When Ba3SrCa2O6 (P-62m) is calculated with optB88-vdW (remark: doubtful: it includes the strain energy of another functional's geometry), the mixing energy relative to BaSrO2 and BaCaO2 in the P-6m2 structure is 2.986 meV/atom.